Simulation summary

A hydrogen–nitrogen defect pair (H_i–N_O) in corundum (aluminium oxide) (charge +1, spin 1/2, about C1 symmetry, nucleus: O with 4 Al at 1.86 to 2.00 Å, 2.68 Å from the atom with the most spin) was studied in DFT-HSE06, where its PAW-sphere p spin population of the atom equals 0.032 electrons.